First-principles data

- orthorhombic SnCs2I3Cl3 [Fmm2]: DFT-PBE ΔE_mix vs. Fm-3m Cs2SnI6 and Fm-3m Cs2SnCl6 18.31 meV per atom